Calculated properties

crystal, symmetry, case, theory, result
HfZrNiS4, Cm, +2% biaxial strain parallel to (001), r2SCAN, strain energy Es 7.928 meV per atom; average in-plane stress (tensile positive) 3.194 GPa
ordered Ge0.25Si0.75, P-4m2, "+2.4% uniaxial deformation along [100], cell otherwise fixed", GFN1-xTB (tight binding), strain energy Es 5.571 meV per atom; uniaxial stress σ (positive in tension) 3.201 GPa
ZnIn2Se4, P-42m, +2% biaxial strain parallel to (001), vdW-DF3-opt1, strain energy Es 2.824 meV per atom; average in-plane stress (tensile positive) 0.906 GPa
AgZn2InSe4, I-42m, -4.5% biaxial strain in the (001) plane, PET-OMat-S+D3(BJ) (machine-learned potential), strain energy Es 17.79 meV per atom; average in-plane stress (tensile positive) -2.631 GPa
SrBi2O4, C2/m, -1% uniaxial strain along [001], r²SCAN+D3(BJ), strain energy Es 0.121 meV per atom; uniaxial stress σ (positive in tension) -0.238 GPa
Rb2PdOSe, Imm2, +3.6% [010]/[001] shear strain, BLYP, strain energy Es 0.376 meV per atom; shear stress τ 0.129 GPa
ordered ZnS0.5Te0.5, P-4m2, "+1.6% uniaxial deformation along [001], cell otherwise fixed", PBEsol, strain energy Es 0.933 meV per atom; uniaxial stress σ (positive in tension) 1.333 GPa
InGa5As6, P31m, "+3% uniaxial deformation along [11-20], cell otherwise fixed", MACE-MPA-0 (machine-learned potential), strain energy Es 6.565 meV per atom; uniaxial stress σ (positive in tension) 2.779 GPa
wurtzite ZnTe, -, +2.4% biaxial strain parallel to (0001), PBEsol, strain energy Es 8.926 meV per atom; average in-plane stress (tensile positive) 2.363 GPa
CrB-type YSi, Cmcm, "+1.6% uniaxial strain along [100], other dimensions held", PET-OMat-S (machine-learned potential), strain energy Es 2.466 meV per atom; uniaxial stress σ (positive in tension) 2.282 GPa
zinc blende GaSb, -, +2% biaxial strain parallel to (001), r²SCAN+D4, strain energy Es 6.155 meV per atom; average in-plane stress (tensile positive) 1.703 GPa
rock salt BaO, -, +4.5% [001]/[110] shear strain, LDA, strain energy Es 4.568 meV per atom; shear stress τ 1.598 GPa